First-principles data

Calculations on the (001) surface of SrPb (Cmcm, no. 63) (terminated by a half layer of SrPb over SrPb) with DFT (r2SCAN) yield a surface energy γ of 0.63 J/m². Calculations on the (001) surface of BaZn5 (Cmcm, no. 63) (terminated by a half layer of Zn over BaZn3) with DFT (r2SCAN) yield a surface energy γ of 0.96 J/m². With r²SCAN+rVV10, we obtain for the (010) surface of Mg3Se2S (Cc, no. 9) (terminated by Mg2SeS over Mg2Se2) a surface energy γ of 0.69 J/m². With r²SCAN+U, we obtain for the (001) surface of NiFeO(PO4) (Pnma, no. 62) (terminated by 2 O over Fe) a surface energy γ of 0.80 J/m².